First-principles data

r²SCAN predicts that Y5Ge3 (P6_3/mcm) has an intensity reflection coefficient at 450 nm of 48 %, an intensity reflection coefficient at 550 nm of 45 %, an intensity reflection coefficient at 633 nm of 47 % and an intensity reflection coefficient at 650 nm of 47 %. r²SCAN predicts that Rh4NiGe2 (R-3m) has an intensity reflection coefficient at 450 nm of 54 %, an intensity reflection coefficient at 550 nm of 55 %, an intensity reflection coefficient at 633 nm of 57 % and an intensity reflection coefficient at 650 nm of 58 %. r²SCAN gives Al2Au4CuSr (R-3m) an intensity reflection coefficient at 450 nm of 60 %, an intensity reflection coefficient at 550 nm of 76 %, an intensity reflection coefficient at 633 nm of 76 % and an intensity reflection coefficient at 650 nm of 77 %. r²SCAN predicts that Sr2ScTeO6 (R-3) has an intensity reflection coefficient at 450 nm of 15 %, an intensity reflection coefficient at 550 nm of 11 %, an intensity reflection coefficient at 633 nm of 9 % and an intensity reflection coefficient at 650 nm of 8 %. r²SCAN predicts that Zn8IrNi2 (C2/m) has an intensity reflection coefficient at 450 nm of 49 %, an intensity reflection coefficient at 550 nm of 50 %, an intensity reflection coefficient at 633 nm of 55 % and an intensity reflection coefficient at 650 nm of 56 %. r²SCAN gives La4Ir2Pd (C2/m) an intensity reflection coefficient at 450 nm of 39 %, an intensity reflection coefficient at 550 nm of 39 %, an intensity reflection coefficient at 633 nm of 47 % and an intensity reflection coefficient at 650 nm of 49 %. r²SCAN predicts that YSc3Mg4 (P4/mmm) has an intensity reflection coefficient at 450 nm of 53 %, an intensity reflection coefficient at 550 nm of 57 %, an intensity reflection coefficient at 633 nm of 56 % and an intensity reflection coefficient at 650 nm of 56 %. r²SCAN predicts that Ir4Ga3Al (P4/mmm) has an intensity reflection coefficient at 450 nm of 43 %, an intensity reflection coefficient at 550 nm of 45 %, an intensity reflection coefficient at 633 nm of 48 % and an intensity reflection coefficient at 650 nm of 49 %. r²SCAN predicts that Pr2Cu2Cd (C2/m) has an intensity reflection coefficient at 450 nm of 43 %, an intensity reflection coefficient at 550 nm of 53 %, an intensity reflection coefficient at 633 nm of 61 % and an intensity reflection coefficient at 650 nm of 62 %. r²SCAN gives Al4Ag3 (Imm2) an intensity reflection coefficient at 450 nm of 76 %, an intensity reflection coefficient at 550 nm of 76 %, an intensity reflection coefficient at 633 nm of 74 % and an intensity reflection coefficient at 650 nm of 74 %. r²SCAN predicts that Au3RuNb10Ta2 (Pmmm) has an intensity reflection coefficient at 450 nm of 66 %, an intensity reflection coefficient at 550 nm of 66 %, an intensity reflection coefficient at 633 nm of 66 % and an intensity reflection coefficient at 650 nm of 66 %. r²SCAN gives Mg3Ga4Al2 (C2/m) an intensity reflection coefficient at 450 nm of 71 %, an intensity reflection coefficient at 550 nm of 68 %, an intensity reflection coefficient at 633 nm of 61 % and an intensity reflection coefficient at 650 nm of 60 %.